First-principles data

Pca2_1 Hf0.5Zr0.5O2:(La,Ga) with 3.12% La and 3.12% Ga on the cation sublattice and 1.56% charge-compensating V_O on the O sublattice, zero stress, single Hf15Zr15LaGaO63 SQS, homogeneous polarization switching via the tetragonal phase
functional: HSE06 on r2SCAN+rVV10 geometries
remark: the tetragonal structure is distorted
calculated bandgap energy (at the transition state): 5.36 eV

t-Hf0.5Zr0.5O2:Zn (P42/nmc) with 3.12% Zn on the cation sublattice and 1.56% charge-compensating V_O on the O sublattice, εxx = εyy = 0% referred to the polar phase's (001) plane, this phase's own lowest-energy orientation, one SQS realization, Zr16Hf15ZnO63
functional: HSE06 on r2SCAN+rVV10 geometries
remark: not checked against measurements
calculated bandgap energy (counting any defect levels): 5.66 eV

t-ZrO2:Sc (P42/nmc) with 18.8% Sc on the cation sublattice and 4.69% charge-compensating V_O on the O sublattice, cell and ions relaxed to zero stress, single Zr26Sc6O61 SQS cell
functional: hybrid DFT (HSE06)
remark: not checked against measurements
calculated bandgap energy (counting any defect levels): 5.56 eV

(Y, F) co-substituted perovskite CaTiO3 (1 Y on Ti sites and 1 F on O sites per 8 formula units), minimum-energy configuration among those examined, symmetry P1, at zero applied stress
functional: HSE06 on r2SCAN+rVV10 geometries
remark: not checked against measurements
calculated bandgap energy: 4.11 eV